According to r2SCAN meta-GGA, Sr2PtSbO6 in C2/m, No. 12 has an E(VB) − E(VB−1) in the spin channel of the valence-band maximum of 0.00 eV.

According to r²SCAN+U+rVV10, Tl2CrCl5 in P4/mmm, No. 123 has an E(VB) − E(VB−1) in the spin channel of the valence-band maximum of 0.07 eV.